First-principles data

| Formula | Symmetry | Case | Functional | Result |
|---|---|---|---|---|
| SrCrO2 | #123 | +2% biaxial strain in the (100) plane | DFT-HSE06 | lattice constant c 3.501 Å; density 5.046 g/cm³; mean distance to the nearest neighbour 2.160 Å; shortest distance from Cr to its first shell of neighbours 1.980 Å; longest distance from Cr to its first shell of neighbours 2.037 Å; strain normal to the (100) plane -0.811 % |
| Ca3Ga2O6 | #139 | +1% uniaxial strain along [100] | DFT-r2SCAN | lattice constant c 19.04 Å; density 4.351 g/cm³; mean distance to the nearest neighbour 2.008 Å; shortest distance from O to its first shell of neighbours 1.860 Å; longest distance from O to its first shell of neighbours 1.940 Å; mean transverse strain -0.447 % |